Formula  System  Method  Remark  Core-level Al 2p binding energy (from the valence band maximum of orthorhombic Hf0.5Zr0.5O2, calibrated to one measured line) [eV]
o-Hf0.5Zr0.5O2(100)/a-SiO2 heterostructure  added Al atom (bonded to 4 O at 1.75 to 1.85 Å; 0.9 Å into the orthorhombic Hf0.5Zr0.5O2 from the interface) at an O vacancy with 2 Al in place of Zr and Hf beside it (charge 0; 1.2 Å into the orthorhombic Hf0.5Zr0.5O2 from the interface) in a stack  r2SCAN ΔSCF on HSE06 geometries  atoms' shifts narrowly missed their lab check; one small model of the interface; the alloy is an ordered stand-in  72.47